Computed values

When OsCl4 (#65) (+1% (001) biaxial strain) is calculated with rev-vdW-DF2, the largest atomic spin magnetic moment is 1.276 μB, the strain energy per atom is 0.029 meV atom⁻¹ and the mean in-plane normal stress in the tension-positive convention is 0.330 GPa.
We ran TASK on SnGe3Se3Te (Amm2) and found that its median energy of optical transitions is 2.200 eV.